Simulation summary

CuGaZrTe₃ [P2₁/m, No. 11] was studied in r2SCAN+rVV10, where its C44 equals 18.3 GPa, its C55 equals 21.9 GPa, its C66 equals 34.1 GPa, its C15 equals 0.1 GPa, its C25 equals 0.9 GPa and its C35 equals 7.1 GPa.
La₃GaSb [P2₁/m, No. 11] was studied in r2SCAN+rVV10, where its C46 equals 2.1 GPa.
Within DFT (r2SCAN), TaFe₂Ni₉ [P4/mmm, No. 123] is found to have a C11 of 318 GPa, a C12 of 173 GPa, a C13 of 174 GPa, a C33 of 312 GPa, a C44 of 147 GPa and a C66 of 139 GPa.
FeNbSe₂ [P2₁/c, No. 14] was studied in r2SCAN+rVV10, where its C44 equals 40.6 GPa, its C55 equals 36.3 GPa, its C66 equals 12.9 GPa, its C15 equals -12.9 GPa, its C25 equals -7.2 GPa and its C35 equals -41.2 GPa.